We ran r2SCAN meta-GGA on rhombohedral CsInO in R3m and found that its high-frequency relative permittivity is 6.87.